Simulation summary

## rhombohedral AuInSn2 in R3m
PET-OMAD-S (machine-learned potential) results
remark: doubtful: it relaxed to a cell whose proportions differ from the given one's by over 8%
formation energy from the elements: -0.07 eV/atom